clean Ru(0001) surface, surface Ru atom (bonded to H and 9 Ru; level with the adsorbate-free surface's top heavy atom; one of 3 alike) beside reacted W(NtBu)2(NMe2)2 (split into C10H24N3W (on Ru) and C2H6N (on Ru)), coverage 0.63 per nm²
functional: r2SCAN on r2SCAN+rVV10 geometries
remark: other products may be lower
ground-state Bader charge of Ru: -0.01 e
atoms-in-molecules (AIM) charge on Ru with the core vacancy present and its charge counted: -0.28 e